ZnIrRu2Si2 (No. 164)
functional: r²SCAN
modulus of rigidity: 117 GPa
Young's modulus of elasticity: 307 GPa